* Ta in place of one Al atom in the top plane of the Al/Ru-terminated RuAl(110) surface: rev-vdW-DF2 height of Ta above the clean surface's top atoms 0.01 Å, displacement of Ta from the lattice site 0.01 Å, distance from Ta to the nearest Ru 2.58 Å, distance from Ta to the nearest Al 3.01 Å, Bader charge of Ta 1.02 e, largest displacement of a host atom 0.08 Å
* Ta in place of one Ru atom 0.3 Å below the Ru(10-11) surface: rev-vdW-DF2 height of Ta above the clean surface's top atoms -0.16 Å, displacement of Ta from the lattice site 0.17 Å, distance from Ta to the nearest Ru 2.61 Å, Bader charge of Ta 1.09 e, largest displacement of a host atom 0.05 Å